| Compound | Space group | Case | Method | Remark | Formation energy [eV] |
|---|---|---|---|---|---|
| titanium platinum telluride Ti<sub>6</sub>PtTe<sub>2</sub> | No. 189 | neutral vacancy on the Te sublattice (V<sub>Te</sub>), supercell size: 27 atoms, reference: pure elements | PBEsol | - | 4.03 |
| tungsten molybdenum vanadium selenide W<sub>2</sub>MoVSe<sub>8</sub> | No. 25 | neutral vacancy on the W sublattice (v<sub>W</sub>) (site 2 of 2), supercell size: 24 atoms, reference: pure elements | LDA | doubtful: it includes the strain energy of another functional's geometry | 4.98 |
| Nb<sub>2</sub>SC MAX phase | No. 194 | neutral vacancy on the C sublattice (V<sub>C</sub>), supercell size: 32 atoms, reference: pure elements | PBEsol | - | 1.11 |
| zirconium cobalt selenide Zr<sub>6</sub>CoSe<sub>2</sub> | No. 157 | neutral interstitial H (H<sub>i</sub>), supercell size: 27 atoms, reference: pure elements | mBEEF | doubtful: it includes the strain energy of another functional's geometry | -0.18 |
| Cs<sub>2</sub>Cd<sub>2</sub>AsBi | No. 99 | neutral vacancy on the As sublattice (V<sub>As</sub>), supercell size: 24 atoms, reference: pure elements | r2SCAN | - | 2.34 |
| Sc<sub>4</sub>Ga<sub>2</sub>CN | No. 164 | neutral vacancy on the Sc sublattice (V<sub>Sc</sub>) (next to 3 C), supercell size: 32 atoms, reference: pure elements | SG4 | doubtful: it includes the strain energy of another functional's geometry | 5.58 |
| ordered In<sub>0.875</sub>Ga<sub>0.125</sub>As<sub>0.625</sub>Sb<sub>0.375</sub> | No. 160 | neutral Ga antisite on the In site (Ga<sub>In</sub>) (site 1 of 7), supercell size: 48 atoms, reference: pure elements | SG4 | doubtful: it includes the strain energy of another functional's geometry | 0.05 |
| Hf2NbC3 | P-3m1 | neutral C vacancy (next to 3 Hf and 3 Nb), 24-atom cell, from the pure elements | LDA | doubtful: it includes the strain energy of another functional's geometry | 1.15 |
| ordered Sn<sub>0.5</sub>Si<sub>2</sub>Ge<sub>1.5</sub>C | No. 8 | neutral Ge antisite on the C site (Ge<sub>C</sub>), supercell size: 30 atoms, reference: pure elements | PBEsol | - | -0.43 |
| Ca-Pt-Zn-Sn compound Ca<sub>2</sub>Pt<sub>4</sub>ZnSn<sub>3</sub> | No. 115 | neutral vacancy on the Sn sublattice (V<sub>Sn</sub>) (4-fold site), supercell size: 30 atoms, reference: pure elements | AM05 | doubtful: it includes the strain energy of another functional's geometry | 2.44 |
| UPd₂S₄ | C2/c | neutral sulfur antisite on the palladium site, relative to the pure elements, supercell of 28 atoms | r2SCAN | - | 1.90 |
| La-Ti-Pd compound La<sub>3</sub>TiPd<sub>12</sub> | No. 123 | neutral vacancy on the La sublattice (V<sub>La</sub>) (site 2 of 2), supercell size: 32 atoms, reference: pure elements | PBEsol | - | 5.13 |
| β-TcCl<sub>3</sub> | - | neutral Cl antisite on the Tc site (Cl<sub>Tc</sub>), 32-atom supercell, Cl-rich conditions | rVV10 | - | -1.32 |
| strontium bismuth zirconium oxide SrBi<sub>2</sub>ZrO<sub>6</sub> | No. 146 | neutral Bi antisite on the Sr site (Bi<sub>Sr</sub>), supercell size: 40 atoms, reference: pure elements | HSE06 | - | 5.34 |
| ordered Hf<sub>0.5</sub>Zr<sub>0.5</sub>TiAs | No. 107 | neutral Ti antisite on the Zr site (Ti<sub>Zr</sub>), supercell size: 30 atoms, reference: pure elements | r2SCAN | - | 0.64 |
| TiPt<sub>4</sub>S<sub>4</sub>Se<sub>6</sub> | No. 156 | neutral Ti self-interstitial (Ti<sub>i</sub>), supercell size: 45 atoms, reference: pure elements | r2SCAN+D3(BJ) | - | -1.74 |
| InGa<sub>6</sub>P<sub>2</sub>As<sub>5</sub> | No. 8 | neutral vacancy on the Ga sublattice (V<sub>Ga</sub>) (site 1 of 6), supercell size: 28 atoms, reference: pure elements | PBEsol | - | 3.37 |
| silver indium gallium selenide Ag<sub>3</sub>In<sub>2</sub>GaSe<sub>6</sub> | No. 5 | neutral vacancy on the Se sublattice (V<sub>Se</sub>) (site 4 of 6), supercell size: 24 atoms, reference: pure elements | SCAN+rVV10 | doubtful: it includes the strain energy of another functional's geometry | 2.48 |
| TiSiC2 | P-4m2 | neutral Li interstitial, 32-atom cell, from the pure elements | optB88-vdW | doubtful: it includes the strain energy of another functional's geometry | 0.64 |
| Nb-Ir compound Nb<sub>5</sub>Ir<sub>7</sub> | No. 25 | neutral vacancy on the Nb sublattice (V<sub>Nb</sub>) (site 1 of 3), 24-atom supercell, Ir-rich conditions | MS0 | doubtful: it includes the strain energy of another functional's geometry | 1.79 |
| Y-Cu-Ga compound Y<sub>3</sub>Cu<sub>2</sub>Ga<sub>7</sub> | No. 166 | neutral vacancy on the Ga sublattice (V<sub>Ga</sub>) (6-fold site), supercell size: 48 atoms, reference: pure elements | r2SCAN | - | 1.40 |
| ordered In<sub>0.25</sub>Ga<sub>0.125</sub>Al<sub>0.625</sub>N | No. 8 | neutral Ga antisite on the In site (Ga<sub>In</sub>) (site 1 of 2), supercell size: 32 atoms, reference: pure elements | PET-OMat-S+D3(BJ) (machine-learned potential) | - | -1.45 |
| uranium iridium carbide U<sub>2</sub>IrC<sub>2</sub> | No. 139 | neutral interstitial H (H<sub>i</sub>), supercell size: 25 atoms, reference: pure elements | PBEsol | - | -0.20 |
| lead cadmium tin sulfide Pb<sub>6</sub>CdSnS<sub>8</sub> | No. 10 | neutral Sn self-interstitial (Sn<sub>i</sub>), supercell size: 32 atoms, reference: pure elements | PET-MAD-S 1.6 (machine-learned potential) | - | 2.68 |